First-principles data

LDA gives Ba2MnTeO6 (Fm-3m) (remark: not the ground state; doubtful: it includes the strain energy of another functional's geometry) a formation energy per atom of -2.34 eV per atom.